A V atom (in C4H13N2OV; bonded to 2 N and O, and to O of the surface) of the adsorbed product of the step O-V(NMe2)3* + H2O → O-V(NMe2)2(OH)* + HNMe2 (earlier: V(NMe2)4 binds at O-H and loses NMe2 as HNMe2) on α-cristobalite SiO2(101) with 4.9 single silanols per nm² (coverage 0.61 per nm²) was studied in r2SCAN ΔSCF on r2SCAN+rVV10 geometries (remark: not checked against measurements; the product may have lower forms; about the mean of a spin-split line; less sure for a transition metal in a compound), where its initial-state contribution to the V 2p3/2 core-level shift relative to V bonded to O and 3 Cl in gaseous VOCl3 equals -2.61 eV.